Relaxed structures from a DFT study of Cu on Ga's site at the threading edge (a-type) dislocation in GaN (P63mc)

They can include metastable forms and reference structures, such as a clean host or a free molecule. Learned potentials proposed many of the starting structures, and made any amorphous part.

The defect in the perfect supercell (CuGa335N336, net moment 2 μB), relaxed in r2SCAN:
672
Lattice="17.5099 -19.2996 0 20.6935 19.2996 0 0 0 10.3674" pbc="T T T"
Cu 17.51 -17.411 0.043
Ga 1.578 -0.911 0.009
Ga 4.771 -0.917 0
Ga 33.433 -0.917 0
Ga 36.625 -0.911 0.009
Ga 3.173 1.85 0.003
Ga 35.03 1.85 0.003
Ga 19.102 12.866 -0.001
Ga 22.285 12.866 -0.001
Ga 17.513 15.626 0.001
Ga 20.694 15.622 0.003
Ga 23.874 15.626 0.001
N 15.922 -14.712 1.934
N 19.098 -14.712 1.934
N 22.284 -14.706 1.945
N 11.143 -11.948 1.946
N 14.327 -11.95 1.942
N 17.51 -11.949 1.938
N 20.693 -11.95 1.942
N 23.877 -11.948 1.946
N 9.551 -9.19 1.948
N 12.735 -9.191 1.946
N 15.918 -9.191 1.944
N 19.101 -9.191 1.944
N 22.285 -9.191 1.945
N 25.469 -9.19 1.947
N 7.959 -6.433 1.949
N 11.143 -6.433 1.948
N 14.326 -6.434 1.946
N 17.51 -6.434 1.946
N 20.693 -6.434 1.946
N 23.877 -6.434 1.947
N 27.061 -6.433 1.949
N 9.55 -3.676 1.949
N 12.734 -3.676 1.948
N 15.918 -3.676 1.947
N 19.102 -3.676 1.947
N 22.285 -3.676 1.948
N 25.469 -3.676 1.948
N 28.653 -3.676 1.95
N 11.142 -0.919 1.949
N 14.326 -0.919 1.948
N 17.51 -0.919 1.948
N 20.694 -0.919 1.948
N 23.877 -0.919 1.948
N 27.061 -0.919 1.949
N 6.366 1.838 1.949
N 9.55 1.838 1.949
N 12.734 1.838 1.949
N 15.918 1.838 1.949
N 19.102 1.838 1.949
N 22.286 1.838 1.949
N 25.47 1.838 1.949
N 28.654 1.838 1.949
N 31.837 1.838 1.949
N 7.958 4.595 1.948
N 11.142 4.595 1.948
N 14.326 4.595 1.949
N 17.51 4.595 1.949
N 20.694 4.595 1.949
N 23.877 4.595 1.949
N 27.061 4.595 1.949
N 30.245 4.595 1.948
N 33.429 4.594 1.945
N 9.551 7.352 1.948
N 12.734 7.352 1.949
N 15.918 7.352 1.95
N 22.285 7.352 1.95
N 25.469 7.352 1.949
N 28.653 7.352 1.948
N 11.143 10.109 1.949
N 14.326 10.109 1.95
N 27.061 10.109 1.949
N 17.51 -17.504 2.005
N 30.245 -6.433 1.95
N 6.367 -3.676 1.951
N 31.836 -3.676 1.952
N 1.593 -0.929 1.957
N 4.775 -0.92 1.953
N 7.958 -0.919 1.95
N 30.245 -0.919 1.95
N 33.428 -0.92 1.953
N 36.61 -0.929 1.957
N 3.182 1.834 1.951
N 35.022 1.834 1.952
N 19.102 7.352 1.95
N 17.51 10.109 1.951
N 20.694 10.109 1.951
N 23.877 10.109 1.951
N 15.918 12.866 1.951
N 19.102 12.865 1.953
N 22.285 12.865 1.953
N 25.469 12.866 1.951
N 17.509 15.621 1.953
N 20.694 15.621 1.956
N 23.877 15.621 1.953
Ga 14.329 -15.626 2.581
Ga 17.51 -15.642 2.571
Ga 20.691 -15.626 2.581
Ga 12.735 -12.867 2.583
Ga 15.92 -12.872 2.575
Ga 19.099 -12.872 2.575
Ga 22.284 -12.867 2.583
Ga 11.143 -10.11 2.585
Ga 14.327 -10.111 2.582
Ga 17.51 -10.112 2.581
Ga 20.692 -10.111 2.582
Ga 23.877 -10.11 2.585
Ga 27.061 -10.109 2.586
Ga 9.551 -7.352 2.587
Ga 12.735 -7.353 2.585
Ga 15.918 -7.353 2.584
Ga 19.102 -7.353 2.584
Ga 22.285 -7.353 2.585
Ga 25.469 -7.352 2.586
Ga 28.653 -7.352 2.588
Ga 4.776 -4.596 2.591
Ga 7.959 -4.595 2.588
Ga 11.143 -4.595 2.587
Ga 14.326 -4.596 2.586
Ga 17.51 -4.596 2.585
Ga 20.693 -4.596 2.585
Ga 23.877 -4.595 2.586
Ga 27.061 -4.595 2.587
Ga 30.244 -4.595 2.589
Ga 3.185 -1.842 2.594
Ga 6.367 -1.838 2.59
Ga 9.55 -1.838 2.588
Ga 12.734 -1.838 2.587
Ga 15.918 -1.838 2.586
Ga 19.102 -1.838 2.586
Ga 22.285 -1.838 2.587
Ga 25.469 -1.838 2.587
Ga 28.653 -1.838 2.588
Ga 31.837 -1.838 2.59
Ga 35.018 -1.842 2.594
Ga 1.593 0.906 2.6
Ga 4.774 0.918 2.59
Ga 7.958 0.919 2.588
Ga 11.142 0.919 2.587
Ga 14.326 0.919 2.587
Ga 17.51 0.919 2.587
Ga 20.694 0.919 2.587
Ga 23.878 0.919 2.587
Ga 27.061 0.919 2.588
Ga 30.245 0.919 2.588
Ga 33.429 0.918 2.59
Ga 36.61 0.906 2.6
Ga 6.366 3.676 2.586
Ga 9.55 3.676 2.587
Ga 12.734 3.676 2.587
Ga 15.918 3.676 2.587
Ga 19.102 3.676 2.587
Ga 22.285 3.676 2.588
Ga 25.469 3.676 2.587
Ga 28.653 3.676 2.587
Ga 31.837 3.676 2.586
Ga 7.958 6.433 2.586
Ga 11.142 6.433 2.587
Ga 14.326 6.433 2.588
Ga 17.51 6.433 2.588
Ga 20.694 6.433 2.588
Ga 23.877 6.433 2.588
Ga 27.061 6.433 2.587
Ga 30.245 6.433 2.586
Ga 12.734 9.19 2.588
Ga 15.918 9.19 2.589
Ga 19.102 9.19 2.589
Ga 22.285 9.19 2.589
Ga 25.469 9.19 2.588
Ga 28.653 9.19 2.587
Ga 14.326 11.947 2.589
Ga 17.51 11.947 2.59
Ga 20.694 11.946 2.591
Ga 23.877 11.947 2.59
Ga 27.061 11.947 2.588
Ga 15.918 14.703 2.591
Ga 19.102 14.703 2.593
Ga 22.285 14.703 2.593
Ga 20.694 17.458 2.597
N 14.324 -15.626 4.533
N 17.51 -15.625 4.529
N 20.696 -15.626 4.533
N 12.734 -12.867 4.536
N 15.918 -12.866 4.527
N 19.102 -12.866 4.527
N 22.286 -12.867 4.536
N 11.142 -10.109 4.538
N 14.326 -10.11 4.536
N 17.51 -10.11 4.534
N 20.694 -10.11 4.535
N 23.877 -10.109 4.538
N 27.061 -10.109 4.54
N 9.55 -7.352 4.54
N 12.734 -7.352 4.538
N 15.918 -7.353 4.537
N 19.102 -7.353 4.537
N 22.285 -7.352 4.538
N 25.469 -7.352 4.54
N 28.653 -7.352 4.541
N 4.775 -4.596 4.544
N 7.959 -4.595 4.542
N 11.142 -4.595 4.54
N 14.326 -4.595 4.539
N 17.51 -4.595 4.538
N 20.694 -4.595 4.539
N 23.877 -4.595 4.54
N 27.061 -4.595 4.541
N 30.245 -4.595 4.542
N 3.184 -1.841 4.547
N 6.367 -1.838 4.543
N 9.55 -1.838 4.541
N 12.734 -1.838 4.54
N 15.918 -1.838 4.54
N 19.102 -1.838 4.54
N 22.285 -1.838 4.54
N 25.469 -1.838 4.541
N 28.653 -1.838 4.542
N 31.837 -1.838 4.544
N 35.019 -1.84 4.547
N 4.777 0.918 4.543
N 7.959 0.919 4.541
N 11.142 0.919 4.541
N 14.326 0.919 4.54
N 17.51 0.919 4.54
N 20.694 0.919 4.54
N 23.878 0.919 4.541
N 27.061 0.919 4.541
N 30.245 0.919 4.542
N 33.427 0.918 4.543
N 6.368 3.676 4.539
N 9.551 3.676 4.54
N 12.734 3.676 4.54
N 15.918 3.676 4.541
N 19.102 3.676 4.541
N 22.285 3.676 4.541
N 25.469 3.676 4.541
N 28.653 3.676 4.54
N 31.836 3.676 4.54
N 7.959 6.433 4.539
N 11.143 6.433 4.54
N 14.326 6.433 4.541
N 17.51 6.433 4.542
N 20.694 6.433 4.542
N 23.877 6.433 4.541
N 27.061 6.433 4.541
N 30.244 6.433 4.539
N 12.735 9.19 4.541
N 15.918 9.19 4.542
N 19.102 9.19 4.543
N 22.285 9.19 4.542
N 25.469 9.19 4.542
N 28.652 9.19 4.54
N 14.326 11.947 4.542
N 17.51 11.947 4.544
N 20.693 11.947 4.544
N 23.877 11.947 4.543
N 27.061 11.947 4.542
N 15.918 14.704 4.544
N 19.102 14.704 4.546
N 22.285 14.704 4.546
N 1.601 0.911 4.553
N 36.602 0.911 4.553
N 20.694 17.46 4.55
Ga 17.51 -17.466 5.162
Ga 15.916 -14.705 5.163
Ga 19.104 -14.705 5.163
Ga 22.285 -14.705 5.175
Ga 11.143 -11.947 5.176
Ga 14.327 -11.948 5.172
Ga 17.51 -11.949 5.169
Ga 20.692 -11.948 5.172
Ga 23.877 -11.947 5.176
Ga 9.551 -9.19 5.178
Ga 12.735 -9.191 5.176
Ga 15.918 -9.191 5.174
Ga 19.101 -9.191 5.174
Ga 22.285 -9.191 5.176
Ga 25.469 -9.19 5.178
Ga 7.959 -6.433 5.18
Ga 11.143 -6.433 5.178
Ga 14.326 -6.434 5.177
Ga 17.51 -6.434 5.176
Ga 20.693 -6.434 5.176
Ga 23.877 -6.433 5.178
Ga 27.061 -6.433 5.179
Ga 30.244 -6.433 5.18
Ga 6.367 -3.676 5.182
Ga 9.551 -3.676 5.179
Ga 12.734 -3.676 5.178
Ga 15.918 -3.676 5.178
Ga 19.102 -3.677 5.177
Ga 22.285 -3.676 5.178
Ga 25.469 -3.676 5.179
Ga 28.653 -3.676 5.18
Ga 31.836 -3.676 5.182
Ga 1.593 -0.922 5.19
Ga 4.775 -0.919 5.183
Ga 7.958 -0.919 5.18
Ga 11.142 -0.919 5.179
Ga 14.326 -0.919 5.178
Ga 17.51 -0.919 5.178
Ga 20.694 -0.919 5.178
Ga 23.877 -0.919 5.179
Ga 27.061 -0.919 5.18
Ga 30.245 -0.919 5.181
Ga 33.428 -0.919 5.183
Ga 36.61 -0.922 5.19
Ga 3.185 1.838 5.181
Ga 6.367 1.838 5.18
Ga 9.55 1.838 5.179
Ga 12.734 1.838 5.179
Ga 15.918 1.838 5.179
Ga 19.102 1.838 5.179
Ga 22.285 1.838 5.179
Ga 25.469 1.838 5.179
Ga 28.653 1.838 5.18
Ga 31.836 1.838 5.18
Ga 35.018 1.838 5.181
Ga 7.959 4.595 5.178
Ga 11.143 4.595 5.179
Ga 14.326 4.595 5.179
Ga 17.51 4.595 5.179
Ga 20.694 4.595 5.18
Ga 23.877 4.595 5.179
Ga 27.061 4.595 5.179
Ga 30.244 4.595 5.178
Ga 33.428 4.595 5.175
Ga 9.551 7.352 5.178
Ga 12.734 7.352 5.179
Ga 15.918 7.352 5.18
Ga 19.102 7.352 5.18
Ga 22.285 7.352 5.18
Ga 25.469 7.352 5.18
Ga 28.653 7.352 5.179
Ga 11.143 10.109 5.179
Ga 14.326 10.109 5.18
Ga 17.51 10.109 5.181
Ga 20.694 10.109 5.181
Ga 23.877 10.109 5.181
Ga 27.061 10.109 5.18
Ga 15.918 12.866 5.182
Ga 19.102 12.866 5.183
Ga 22.285 12.866 5.183
Ga 25.469 12.866 5.182
Ga 17.51 15.623 5.185
Ga 20.694 15.623 5.186
Ga 23.877 15.623 5.185
N 17.51 -17.454 7.113
N 15.91 -14.7 7.111
N 19.109 -14.7 7.111
N 22.287 -14.704 7.128
N 11.142 -11.947 7.13
N 14.325 -11.946 7.126
N 17.51 -11.948 7.123
N 20.694 -11.946 7.126
N 23.878 -11.947 7.129
N 9.55 -9.19 7.132
N 12.734 -9.19 7.129
N 15.918 -9.19 7.127
N 19.102 -9.19 7.127
N 22.286 -9.19 7.129
N 25.469 -9.19 7.131
N 7.958 -6.433 7.133
N 11.142 -6.433 7.131
N 14.326 -6.433 7.13
N 17.51 -6.433 7.129
N 20.694 -6.433 7.13
N 23.877 -6.433 7.131
N 27.061 -6.433 7.132
N 30.245 -6.433 7.134
N 6.366 -3.675 7.135
N 9.55 -3.676 7.133
N 12.734 -3.676 7.132
N 15.918 -3.676 7.131
N 19.102 -3.676 7.131
N 22.285 -3.676 7.131
N 25.469 -3.676 7.132
N 28.653 -3.676 7.133
N 31.837 -3.675 7.135
N 1.589 -0.915 7.143
N 4.773 -0.918 7.137
N 7.958 -0.919 7.134
N 11.142 -0.919 7.133
N 14.326 -0.919 7.132
N 17.51 -0.919 7.132
N 20.694 -0.919 7.132
N 23.878 -0.919 7.132
N 27.062 -0.919 7.133
N 30.246 -0.919 7.134
N 33.43 -0.918 7.137
N 36.614 -0.915 7.143
N 3.182 1.841 7.134
N 6.365 1.838 7.134
N 9.549 1.838 7.133
N 12.734 1.838 7.132
N 15.918 1.838 7.132
N 19.102 1.838 7.132
N 22.286 1.838 7.133
N 25.47 1.838 7.133
N 28.654 1.838 7.133
N 31.839 1.838 7.134
N 35.022 1.841 7.134
N 7.959 4.595 7.131
N 11.142 4.595 7.132
N 14.326 4.595 7.133
N 17.51 4.595 7.133
N 20.694 4.595 7.133
N 23.877 4.595 7.133
N 27.061 4.595 7.133
N 30.244 4.595 7.132
N 33.426 4.596 7.128
N 9.551 7.352 7.132
N 12.735 7.352 7.133
N 15.918 7.352 7.133
N 19.102 7.352 7.134
N 22.285 7.352 7.134
N 25.469 7.352 7.133
N 28.652 7.352 7.132
N 11.143 10.11 7.133
N 14.327 10.11 7.134
N 17.51 10.11 7.135
N 20.694 10.109 7.135
N 23.877 10.11 7.134
N 27.06 10.11 7.133
N 15.919 12.868 7.136
N 19.102 12.867 7.136
N 22.285 12.867 7.136
N 25.468 12.868 7.135
N 17.511 15.626 7.139
N 20.694 15.625 7.139
N 23.876 15.626 7.139
Ga 17.51 -15.613 7.741
Ga 14.327 -15.621 7.764
Ga 20.693 -15.621 7.764
Ga 12.735 -12.866 7.766
Ga 15.918 -12.868 7.761
Ga 19.102 -12.868 7.761
Ga 22.285 -12.866 7.766
Ga 11.142 -10.109 7.769
Ga 14.326 -10.109 7.766
Ga 17.51 -10.11 7.764
Ga 20.693 -10.109 7.766
Ga 23.877 -10.109 7.768
Ga 27.061 -10.109 7.77
Ga 9.55 -7.352 7.77
Ga 12.734 -7.352 7.769
Ga 15.918 -7.353 7.767
Ga 19.102 -7.353 7.767
Ga 22.285 -7.352 7.768
Ga 25.469 -7.352 7.77
Ga 28.653 -7.352 7.771
Ga 4.774 -4.594 7.774
Ga 7.958 -4.594 7.772
Ga 11.142 -4.595 7.77
Ga 14.326 -4.595 7.769
Ga 17.51 -4.595 7.769
Ga 20.694 -4.595 7.769
Ga 23.877 -4.595 7.77
Ga 27.061 -4.595 7.771
Ga 30.245 -4.594 7.772
Ga 3.18 -1.834 7.778
Ga 6.365 -1.837 7.773
Ga 9.55 -1.838 7.771
Ga 12.734 -1.838 7.771
Ga 15.918 -1.838 7.77
Ga 19.102 -1.838 7.77
Ga 22.285 -1.838 7.77
Ga 25.47 -1.838 7.771
Ga 28.654 -1.838 7.772
Ga 31.838 -1.837 7.774
Ga 35.023 -1.834 7.778
Ga 1.578 0.933 7.771
Ga 4.77 0.921 7.773
Ga 7.957 0.919 7.771
Ga 11.142 0.919 7.771
Ga 14.326 0.919 7.771
Ga 17.51 0.919 7.771
Ga 20.694 0.919 7.771
Ga 23.878 0.919 7.771
Ga 27.062 0.919 7.771
Ga 30.246 0.919 7.772
Ga 33.433 0.921 7.773
Ga 36.625 0.933 7.771
Ga 6.367 3.677 7.769
Ga 9.55 3.676 7.77
Ga 12.734 3.676 7.771
Ga 15.918 3.676 7.771
Ga 19.102 3.676 7.771
Ga 22.285 3.676 7.771
Ga 25.469 3.676 7.771
Ga 28.653 3.676 7.771
Ga 31.837 3.677 7.77
Ga 7.959 6.433 7.769
Ga 11.143 6.433 7.771
Ga 14.326 6.433 7.771
Ga 17.51 6.433 7.772
Ga 20.694 6.433 7.772
Ga 23.877 6.433 7.772
Ga 27.061 6.433 7.771
Ga 30.244 6.433 7.769
Ga 12.735 9.191 7.771
Ga 15.918 9.19 7.772
Ga 19.102 9.19 7.773
Ga 22.285 9.19 7.773
Ga 25.469 9.19 7.772
Ga 28.652 9.191 7.771
Ga 14.327 11.948 7.773
Ga 17.51 11.947 7.774
Ga 20.694 11.947 7.774
Ga 23.877 11.947 7.774
Ga 27.06 11.948 7.772
Ga 15.919 14.706 7.775
Ga 19.102 14.705 7.776
Ga 22.285 14.705 7.776
Ga 20.694 17.463 7.78
N 14.324 -15.62 9.718
N 17.51 -15.596 9.66
N 20.695 -15.62 9.718
N 12.733 -12.865 9.719
N 15.917 -12.866 9.715
N 19.103 -12.866 9.715
N 22.286 -12.865 9.719
N 11.142 -10.109 9.722
N 14.326 -10.11 9.72
N 17.51 -10.11 9.717
N 20.694 -10.11 9.719
N 23.878 -10.109 9.722
N 27.061 -10.109 9.723
N 9.55 -7.351 9.724
N 12.734 -7.352 9.722
N 15.918 -7.353 9.721
N 19.102 -7.353 9.721
N 22.285 -7.352 9.722
N 25.469 -7.352 9.723
N 28.653 -7.352 9.725
N 4.773 -4.592 9.728
N 7.957 -4.594 9.726
N 11.142 -4.595 9.724
N 14.326 -4.595 9.723
N 17.51 -4.595 9.722
N 20.694 -4.595 9.723
N 23.878 -4.595 9.723
N 27.062 -4.595 9.725
N 30.246 -4.594 9.726
N 3.176 -1.831 9.731
N 6.363 -1.836 9.727
N 9.549 -1.837 9.725
N 12.733 -1.838 9.724
N 15.918 -1.838 9.723
N 19.102 -1.838 9.723
N 22.286 -1.838 9.724
N 25.47 -1.838 9.724
N 28.655 -1.837 9.725
N 31.84 -1.836 9.727
N 35.027 -1.831 9.731
N 1.592 0.919 9.718
N 4.765 0.921 9.727
N 7.954 0.92 9.725
N 11.141 0.919 9.724
N 14.325 0.919 9.724
N 17.51 0.919 9.724
N 20.694 0.919 9.724
N 23.878 0.919 9.724
N 27.063 0.919 9.725
N 30.249 0.92 9.725
N 33.438 0.921 9.727
N 36.611 0.919 9.718
N 6.367 3.677 9.723
N 9.55 3.676 9.724
N 12.734 3.676 9.724
N 15.918 3.676 9.725
N 19.102 3.676 9.725
N 22.285 3.676 9.725
N 25.469 3.676 9.725
N 28.653 3.676 9.724
N 31.837 3.677 9.723
N 7.959 6.433 9.723
N 11.143 6.433 9.724
N 14.326 6.433 9.725
N 17.51 6.433 9.725
N 20.694 6.433 9.725
N 23.877 6.433 9.725
N 27.061 6.433 9.724
N 30.244 6.433 9.723
N 12.735 9.191 9.725
N 15.918 9.19 9.726
N 19.102 9.19 9.726
N 22.285 9.19 9.726
N 25.469 9.19 9.725
N 28.652 9.191 9.724
N 14.327 11.949 9.726
N 17.51 11.948 9.727
N 20.694 11.947 9.728
N 23.877 11.948 9.727
N 27.06 11.949 9.726
N 15.921 14.708 9.728
N 19.102 14.704 9.729
N 22.285 14.704 9.729
N 20.694 17.459 9.733
Ga 15.923 -14.713 10.346
Ga 19.096 -14.713 10.346
Ga 22.285 -14.702 10.359
Ga 11.142 -11.947 10.36
Ga 14.326 -11.948 10.357
Ga 17.51 -11.95 10.352
Ga 20.694 -11.948 10.357
Ga 23.877 -11.947 10.36
Ga 9.551 -9.19 10.362
Ga 12.734 -9.191 10.36
Ga 15.918 -9.191 10.358
Ga 19.101 -9.191 10.358
Ga 22.285 -9.191 10.359
Ga 25.469 -9.19 10.361
Ga 7.958 -6.432 10.363
Ga 11.142 -6.433 10.362
Ga 14.326 -6.434 10.36
Ga 17.51 -6.434 10.36
Ga 20.693 -6.434 10.36
Ga 23.877 -6.433 10.361
Ga 27.061 -6.433 10.363
Ga 30.245 -6.433 10.364
Ga 6.366 -3.675 10.365
Ga 9.55 -3.676 10.363
Ga 12.734 -3.676 10.362
Ga 15.918 -3.676 10.361
Ga 19.102 -3.677 10.361
Ga 22.285 -3.676 10.362
Ga 25.469 -3.676 10.362
Ga 28.654 -3.676 10.364
Ga 31.838 -3.675 10.366
Ga 7.957 -0.919 10.364
Ga 11.141 -0.919 10.363
Ga 14.326 -0.919 10.362
Ga 17.51 -0.919 10.362
Ga 20.694 -0.919 10.362
Ga 23.878 -0.919 10.363
Ga 27.062 -0.919 10.363
Ga 30.247 -0.918 10.365
Ga 6.363 1.84 10.364
Ga 9.549 1.838 10.363
Ga 12.733 1.838 10.363
Ga 15.918 1.838 10.363
Ga 19.102 1.838 10.363
Ga 22.286 1.838 10.363
Ga 25.47 1.838 10.363
Ga 28.655 1.838 10.363
Ga 31.841 1.84 10.364
Ga 7.958 4.595 10.362
Ga 11.142 4.595 10.362
Ga 14.326 4.595 10.363
Ga 17.51 4.595 10.363
Ga 20.694 4.595 10.363
Ga 23.877 4.595 10.363
Ga 27.061 4.595 10.363
Ga 30.245 4.595 10.362
Ga 33.428 4.598 10.36
Ga 9.551 7.352 10.362
Ga 12.734 7.352 10.363
Ga 15.918 7.352 10.364
Ga 19.102 7.352 10.364
Ga 22.285 7.352 10.364
Ga 25.469 7.352 10.363
Ga 28.652 7.353 10.362
Ga 11.143 10.11 10.363
Ga 14.327 10.11 10.364
Ga 17.51 10.109 10.365
Ga 20.694 10.109 10.365
Ga 23.877 10.109 10.365
Ga 27.06 10.11 10.363
Ga 15.919 12.868 10.365
Ga 25.468 12.868 10.365
